Compound  Symmetry  Case  Theory  Remark  Result
monoclinic HfO$_{2}$  -  sulfur–lanthanum complex (S$_{\mathrm{O}}$–La$_{\mathrm{Hf}}$), charge 0, spin 1/2, on the O site with 3 Hf at a mean 2.08 Å, about C1 symmetry, nucleus: Hf with 7 O at 2.05 to 2.26 Å and 1 S at 2.74 Å, 2.74 Å from the atom with the most spin  DD-PBE0 on HSE06 geometries  this charge is never the stable one  Voronoi spin population of the atom -0.006 electrons
HfZrO4  Pc  La on Zr's site next to a vacancy of O, polar orthorhombic phase, Hf and Zr in alternate (001) planes, charge 0, spin 1/2, on the O site with 1 Hf and 2 Zr at a mean 2.11 Å, about C1 symmetry, nucleus: Hf with 7 O at 2.03 to 2.26 Å, 3.51 Å from the atom with the most spin  DD-PBE0 on HSE06 geometries  -  Voronoi spin population of the atom 0.006 electrons
4H-SiC  P63mc  As on Si's site next to Be on Si's site, 4H polytype, charge 0, spin 1/2, on the hexagonal site of Si and the quasi-cubic site of Si, about C1 symmetry, nucleus: Si with 4 C at 1.86 to 1.90 Å, 1.86 Å from the atom with the most spin, the 3rd highest in isotropic coupling's size of 3 such  PBEsol on HSE06 geometries  -  Voronoi spin population of the atom 0.007 electrons
monoclinic ZrO$_{2}$  P2$_{1}$/c, monoclinic  vacancy–tantalum complex (V$_{\mathrm{O}}$–Ta$_{\mathrm{Zr}}$), charge 0, spin 1/2, on the O site with 4 Zr at a mean 2.21 Å, about C1 symmetry, nucleus: Zr with 7 O at 2.05 to 2.27 Å, 3.42 Å from the atom with the most spin  r2SCAN on HSE06 geometries  -  Voronoi spin population of the atom 0.010 electrons
rutile SnO$_{2}$  -  rhodium dopant on a tin site (Rh$_{\mathrm{Sn}}$), charge 0, spin 1/2, about D2h symmetry, nucleus: Sn with 6 O at 2.05 to 2.10 Å, 3.7 Å from the atom with the most spin, mean of 4 alike  HSE06 hybrid DFT  -  Voronoi spin population of the atom -0.001 electrons; s-projected spin magnetization within the atom's PAW sphere -0.001 electrons; PAW-sphere p spin population of the atom -0.001 electrons
diamond cubic Si  -  selenium–selenium complex (Se$_{\mathrm{Si}}$–Se$_{\mathrm{Si}}$), charge +1, spin 1/2, about D3d symmetry, nucleus: Si with 4 Si at 2.35 to 2.36 Å, 4.41 Å from the atom with the most spin, mean of 6 alike  r2SCAN on HSE06 geometries  probably depends on the cell's size; sensitive to the k-mesh  Voronoi spin population of the atom 0.002 electrons
zinc-blende GaAs  F-43m  interstitial Ti, charge +2, spin 1, about C3v symmetry, nucleus: Ga with 4 As at 2.44 to 2.46 Å, 6.21 Å from the atom with the most spin, mean of 3 alike  DD-PBE0 on HSE06 geometries  -  Voronoi spin population of the atom 0.001 electrons
zinc-blende GaP  F$\bar{4}$3m, cubic  vacancy–silicon complex (V$_{\mathrm{P}}$–Si$_{\mathrm{Ga}}$), charge +1, spin 1/2, about Cs symmetry, nucleus: P with 1 Si at 2.29 Å and 3 Ga at 2.39 Å, 2.29 Å from the atom with the most spin, mean of 2 alike  r2SCAN on HSE06 geometries  this charge is never the stable one  Voronoi spin population of the atom 0.047 electrons